DFT results

W [Im-3m], ordered alloy with Bi on 1 of 16 W sites, neutral W15Bi cell of symmetry Pm-3m, in tension along [100], other stresses relaxed by PBEsol (remark: not checked against measurements; earlier instabilities weren't tested) => ideal tensile strength (first peak of the true stress) 21.0 GPa, engineering tensile strain at the peak stress 15 %, change in the ideal tensile strength from the pure host's -29.4 %